First-principles data

At the r2SCAN+rVV10 level, the reaction H2(g) + Cl* → H* + HCl(g) (exchange with a surface group; the two bonds swap partners) at a surface Ge atom next to Ge on Cl-covered Si(001)-2×1 (2.36 nm² cell) shows a zero-point correction to the activation barrier (from the adsorbed state) of 0.05 eV, a zero-point correction to the transition-state energy (relative to the separated reactants) of 0.08 eV, a zero-point correction to the adsorption energy before reaction of 0.03 eV and a zero-point correction to the reaction energy (from the separated reactants to the separated products) of 0.08 eV.
According to r2SCAN+rVV10, the reaction BCl3(g) + H* → BCl2* + HCl(g) (exchange with a surface group; the two bonds swap partners) at a surface Si atom on Si(111):H (calculated in a cell of 1.15 square nanometers) has a zero-point correction to the activation barrier (from the adsorbed state) of -0.07 eV, a zero-point correction to the transition-state energy (relative to the separated reactants) of -0.06 eV, a zero-point correction to the adsorption energy before reaction of 0.01 eV and a zero-point correction to the reaction energy (from the separated reactants to the separated products) of -0.05 eV.
At the r2SCAN+rVV10 level, the reaction O-SiMe3* + NH3 → O-H* + SiMe3(NH2) (inhibitor's displacement; following O-H* + SiMe3(NMe2) → O-SiMe3* + HNMe2; the grafted Si is bonded to one O of the surface) on α-cristobalite SiO2(101) surface with a single-silanol density of 4.9 nm⁻² (cell cross-section 1.63 nm² parallel to the surface) shows a zero-point correction to the activation barrier (from the adsorbed state) of 0.04 eV, a zero-point correction to the transition-state energy (relative to the separated reactants) of 0.15 eV, a zero-point correction to the adsorption energy before reaction of 0.10 eV and a zero-point correction to the reaction energy (from the separated reactants to the separated products) of -0.01 eV.